compound, space group, system, theory, calculated energy band gap [eV]
TiNbMo5 intermetallic, No. 42, under uniaxial strain of +1% in the [010] direction, DFT-r2SCAN, 0.00